Calculated properties

With r²SCAN, we obtain for LaMn6GaGe5 (space group No. 38) a 5d orbital population per La atom (occupied states) of 2.6, an occupied La 5d band centre relative to EF of -3.20 eV, a 4f orbital population per La atom (occupied states) of 0.2, an occupied La 4f band centre relative to EF of -2.02 eV, a 3d orbital population per Mn atom (occupied states) of 5.7 and an occupied Mn 3d band centre relative to EF of -2.81 eV. Calculations on mercury(I) tungstate (space group No. 15) with r²SCAN yield an effective hole mass for density of states calculations of 1.2 m_e, an effective DOS Nv (T = 300 K) of 3.2e+19 cm⁻³ and an energy separation between the two highest valence bands of 0.66 eV. With r²SCAN, we obtain for Mg13Ag2 (space group No. 2) a main component Vzz of the EFG tensor at Ag of 1.10 ×10²¹ V/m² and an asymmetry parameter η of the Ag EFG tensor of 0.43. With r²SCAN, we obtain for Sr2PdAgIn4 (space group No. 38) a resistivity × MFP, worst axis of 21.9 ×10⁻¹⁶ Ω m². Calculations on LaRh2PdB (space group No. 123) with r²SCAN yield a Drude plasma frequency of 2.80 eV, an RMS Fermi velocity of 6.21 ×10⁵ m/s, a figure of merit ρ0λ of 43.3 ×10⁻¹⁶ Ω m², a lowest free-carrier plasma energy of 2.35 eV, a max. plasma freq. of 2.99 eV and a ρλ product along the best axis of 38.1 ×10⁻¹⁶ Ω m². Calculations on SrCa3Ru4O12 (space group No. 6) with r²SCAN yield a μ_0M_s of 0.40 T and a spin polarization P at the Fermi energy of -100 %. Calculations on Na4MnNp3Se8 (space group No. 166) with r²SCAN+rVV10 yield an average net Bader charge per Na atom of 0.86 e, an average net Bader charge per Mn atom of 1.20 e, an average net Bader charge per Np atom of 1.83 e and an average net Bader charge per Se atom of -1.27 e. With r²SCAN, we obtain for Ac2O2Se (space group P-3m1) a main component Vzz of the EFG tensor at Ac of -3.95 ×10²¹ V/m², an asymmetry parameter η of the Ac EFG tensor of 0.00, a main component Vzz of the EFG tensor at O of -1.28 ×10²¹ V/m², an asymmetry parameter η of the O EFG tensor of 0.00, an O quadrupolar coupling constant CQ (absolute value) of 0.795 MHz and a position of the highest-frequency peak in the oxygen NQR spectrum of 0.239 MHz. Calculations on CaMn3N3 (space group No. 11) with r²SCAN yield an elastic modulus c46 of -6.0 GPa. With r²SCAN+U, we obtain for K2CoPd2O6 (space group C2/m) an E_form of -1.15 eV/atom. With r²SCAN, we obtain for Sc4GaS2 (space group Cmcm) a S quadrupolar coupling constant CQ (absolute value) of 1.56 MHz and a position of the highest-frequency peak in the sulfur NQR spectrum of 0.811 MHz. Calculations on C14H15N3OS2 (space group No. 2) with r²SCAN+rVV10 shifted to the HSE06 gap yield a direct absorption onset at α = 1 μm⁻¹ of 4.05 eV, a calculated offset of the absorption onset above the band gap of 0.30 eV, a direct absorption onset at α = 10 μm⁻¹ of 4.34 eV, a 589 nm absorption coefficient due to k-conserving transitions of 0.00 per μm and an ideal solar cell efficiency for a 0.5 μm thick absorber with direct absorption only of 0.1 %. With r²SCAN, we obtain for CaW2Al4 (space group No. 139) (remark: metallic, and in good metals electrons carry most of the heat) a B/G of 1.45, a P-wave velocity VP of 6.11 km/s, a transverse wave speed cT of 3.66 km/s, a Debye sound velocity vD of 4.05 km/s, a Debye temperature of 467 K and a κL,min of 1.1 W/mK. Calculations on Y2NiRuO6 (space group No. 14) with r²SCAN+U yield a B/G of 2.62, a P-wave velocity VP of 6.70 km/s, a transverse wave speed cT of 3.37 km/s, a Debye sound velocity vD of 3.78 km/s, a Debye temperature of 502 K and a κL,min of 1.5 W/mK. With r²SCAN, we obtain for Sc4HfZr3 (space group No. 12) a Drude plasma frequency of 3.31 eV, an RMS Fermi velocity of 2.52 ×10⁵ m/s, a figure of merit ρ0λ of 12.1 ×10⁻¹⁶ Ω m², a lowest free-carrier plasma energy of 2.99 eV, a max. plasma freq. of 3.55 eV and a ρλ product along the best axis of 10.9 ×10⁻¹⁶ Ω m². Calculations on Zr2Cu3Zn9 (space group Cmcm) with r²SCAN yield an E_form of -0.22 eV/atom. With r²SCAN, we obtain for YAg2In (space group Fm-3m) a PDOS(EF) of yttrium 4d orbitals per eV per atom of Y of 0.73, a PDOS(EF) of silver 4d orbitals per eV per atom of Ag of 0.044, a PDOS(EF) of indium 5s orbitals per eV per atom of In of 0.019 and a PDOS(EF) of indium 5p orbitals per eV per atom of In of 0.33. With HSE06 with spin–orbit coupling, we obtain for CuHg2InS4 (space group No. 31) a hole effective mass along the heaviest direction of 1.5 m_e, an effective hole mass for density of states calculations of 1.3 m_e and an effective DOS Nv (T = 300 K) of 3.7e+19 cm⁻³. With HSE06, we obtain for CHLiO2 (space group C2/c) a calculated smallest direct band-gap energy Eg,dir of 6.91 eV and a calculated band gap with SOC of 6.88 eV. With r²SCAN, we obtain for Ba2Ni4Ga3Sn (space group No. 115) an absorptive part of the interband relative permittivity at 3 eV of 8.5 and an absorptive part of the interband relative permittivity at 5 eV of 5.3. Calculations on Ba2Pt8As (space group No. 38) with r²SCAN yield a 4p orbital population per As atom (occupied states) of 3.6 and an occupied As 4p band centre relative to EF of -4.98 eV. With r²SCAN+U+rVV10, we obtain for (NH4)3Fe(PO3F)2F2 (space group No. 11) a volume per atom of 8.7 Å^3/atom. With r²SCAN with spin–orbit coupling, we obtain for Sr(NO2)2·H2O (space group No. 4) a valence-band spin-splitting energy of 0.00 meV and a conduction-band spin splitting of 0.00 meV. Calculations on Zr5Al3 (space group No. 193) with r²SCAN yield a net spin moment of 0.00 μB per atom.